Computed values

crystal & symmetry & system & method & remark & result \\
\hline
NbMoSi & P-62m & - & r2SCAN+SOC & - & density of electronic states g(E) within roughly 0.2 eV on either side of the Fermi level 0.370 states/eV per atom \\
MgB$_4$ & Pnma, orthorhombic & N$_\text{B}$ (4-fold site), sublattice concentration 1/32 & DFT-LDA & doubtful: it includes the strain energy of another functional's geometry & energy of substitution 0.43 eV \\
ordered PtCoSi$_{0.5}$Ge$_{0.5}$ & P4mm, tetragonal & Ni$_\text{Co}$, Ni doping level: 25% & r2SCAN meta-GGA & doubtful & total spin magnetic moment of the cell 0.091 Bohr magnetons; largest atomic spin magnetic moment 0.043 Bohr magnetons \\
GaRuMg & - & slab cut parallel to the (100) plane, ~10 Å thick, indexed on the ordered crystal's axes, outermost Ga replaced by Al & HSE06 hybrid DFT & - & work function φ 4.23 eV \\